First-principles data

rev-vdW-DF2 run on Ir3 on F-terminated α-Al₂O₃(0001) (bridging F density 15.3 nm⁻²), adsorbed without reacting with the surface (remark: the same calculation in r2SCAN+rVV10 missed its lab check) finished: E_upright/heaped − E_flat = -0.12 eV
r²SCAN+rVV10 run on Mg 3-atom cluster on dimerized Si(100)-(2×1) carrying a single H on every dimer atom, adsorbed without reacting with the surface (remark: this method missed its lab check) finished: E_upright/heaped − E_flat = 0.00 eV
RPBE run on manganese cluster (n = 5) on a bare TiC(100) substrate, adsorbed without reacting with the surface (remark: the same calculation in r2SCAN+rVV10 missed its lab check) finished: E_upright/heaped − E_flat = -0.13 eV
RPBE run on supported Pd_4 cluster on W(110) with a half-monolayer (2×1) adlayer of O in 3-fold hollows, adsorbed without reacting with the surface (remark: the same calculation in r2SCAN+rVV10 missed its lab check; a larger cell may hold a lower, longer shape; rests on an intact structure that is metastable against reacting with the surface) finished: E_upright/heaped − E_flat = 1.13 eV
RPBE run on cluster of 6 Zn atoms on Cu(111), adsorbed without reacting with the surface (remark: the same calculation in r2SCAN+rVV10 missed its lab check; a larger cell may hold a lower, longer shape) finished: E_upright/heaped − E_flat = 0.03 eV
HSE06+D3(BJ)//r²SCAN+rVV10 run on cluster of 4 Pd atoms on a single layer of 1T-PtSe₂, adsorbed without reacting with the surface (remark: the same calculation in r2SCAN+rVV10 missed its lab check) finished: E_upright/heaped − E_flat = 0.48 eV
rev-vdW-DF2 run on 3-atom Fe cluster on β-Si₃N₄(10-10) with 4.5 NH₂ and 4.5 NH per nm², adsorbed without reacting with the surface (remark: the same calculation in r2SCAN+rVV10 missed its lab check; may include a change of the surface itself; an atom lies within the surface; rests on an intact structure that is metastable against reacting with the surface; the flat form isn't level) finished: E_upright/heaped − E_flat = 0.14 eV
RPBE run on 6-atom Fe cluster on bare CoSi₂(111), ending in a Si-Co-Si trilayer, adsorbed without reacting with the surface (remark: the same calculation in r2SCAN+rVV10 missed its lab check; the flat form isn't level) finished: E_upright/heaped − E_flat = 0.87 eV
r²SCAN+rVV10 run on In_2/SiO₂(101) (α-cristobalite, 2.4 OSiMe3 nm⁻², 2.4 OH nm⁻²), adsorbed without reacting with the surface (remark: this method missed its lab check; may include a change of the surface itself; an atom lies within the surface; the flat form isn't level) finished: E_upright/heaped − E_flat = 0.03 eV
GGA-PBEsol run on rhenium cluster (n = 3) on a bare RuAl(110) substrate, adsorbed without reacting with the surface (remark: the same calculation in r2SCAN+rVV10 missed its lab check) finished: E_upright/heaped − E_flat = 1.41 eV
RPBE run on supported Ag_3 cluster on Mo(110) with a half-monolayer (2×1) adlayer of O in 3-fold hollows, adsorbed without reacting with the surface (remark: the same calculation in r2SCAN+rVV10 missed its lab check) finished: E_upright/heaped − E_flat = 0.25 eV
HSE06+D3(BJ)//r²SCAN+rVV10 run on cluster of 4 Pd atoms on a single layer of 1T-SnS₂, adsorbed without reacting with the surface (remark: the same calculation in r2SCAN+rVV10 missed its lab check; rests on an intact structure that is metastable against reacting with the surface; the flat form isn't level) finished: E_upright/heaped − E_flat = 1.46 eV
r²SCAN+rVV10 run on a 4-atom Re cluster on monolayer 1T-HfS2, unreacted with the surface (remark: this method missed its lab check; rests on an intact structure that is metastable against reacting with the surface; the flat form isn't level) finished: E_upright/heaped − E_flat = -0.02 eV
r²SCAN+rVV10 run on cluster of 5 Sb atoms on Pt(111), adsorbed without reacting with the surface (remark: this method missed its lab check; a larger cell may hold a lower, longer shape; the program warned about an electronic state) finished: E_upright/heaped − E_flat = 2.69 eV